Calculated properties

We ran DFT-LDA on Cs3BAs2 (C2/c) (remark: doubtful: it includes the strain energy of another functional's geometry) and found that its formation enthalpy is -0.35 eV atom⁻¹.
When BaCrS3 (P63/mmc) is calculated with r2SCAN meta-GGA, the average DOS within approximately ±0.2 eV of the Fermi level is 0.798 states/eV per atom, the spin polarization P close to the Fermi level is 82.74 % and the largest local spin magnetic moment μ_spin is 2.331 μB.
We ran rev-vdW-DF2 on a neutral C-on-Si antisite (3-fold site) in GeSi4C5 (C2) (40-atom cell, from the pure elements) (remark: doubtful: it includes the strain energy of another functional's geometry) and found that its E_f is 2.37 eV.
We ran GGA-PBEsol on tetragonal Y2Sb4O8BrCl (I4/mmm) and found that its elastic stiffness coefficient c33 is 93.53 GPa, its elastic stiffness coefficient c44 is 31.77 GPa, its highest Γ-point phonon frequency of the simulation cell is 552.8 1/cm, its Voigt-Reuss-Hill Poisson ratio ν_VRH is 0.257, its v_L (polycrystal) is 4.918 km s⁻¹ and its speed of sound (shear waves, polycrystal) is 2.812 km s⁻¹.